HISS predicts that Pd at the Pt position in AgPt$_4$La in F-43m (site fraction 1/16) has an electronic density of states near the Fermi level (within about 0.4 eV) of 0.466 states/eV per atom.
r2SCAN+rVV10 predicts that Pd$_2$NiV$_4$ in Cmmm has an electronic density of states near the Fermi level (within about 0.4 eV) of 1.049 states/eV per atom and a ΔE$_{mix}$ vs. P6/mmm V$_4$Ni$_3$ and P6/mmm V$_4$Pd$_3$ of 3.27 meV atom⁻¹.
MGGAC gives CuZrSc$_4$ in P4/mmm an electronic density of states near the Fermi level (within about 0.4 eV) of 1.065 states/eV per atom.
r2SCAN meta-GGA gives N substituting for O in Ba3InO in Pm-3m (25% N) an electronic density of states near the Fermi level (within about 0.4 eV) of 0.767 states/eV per atom.
r2SCAN+rVV10 gives CrMo$_2$NbN$_4$ in P3m1 an electronic density of states near the Fermi level (within about 0.4 eV) of 0.493 states/eV per atom.
HISS gives Si$_7$C in Pm an electronic density of states near the Fermi level (within about 0.4 eV) of 0.020 states/eV per atom.
PBEsol+D3(BJ) predicts that a neutral Al monovacancy (next to 4 Ag, 6 Al and 2 Cu) in Al$_5$Cu$_2$Ag$_3$ in Cm (calculated in a cell of 30 atoms) has an electronic density of states near the Fermi level (within about 0.4 eV) of 0.251 states/eV per atom.
r2SCAN+SOC gives a neutral tin vacancy (V_Sn) in SrAu2ZnSn in #119 (25-atom cell) an electronic density of states near the Fermi level (within about 0.4 eV) of 0.429 states/eV per atom.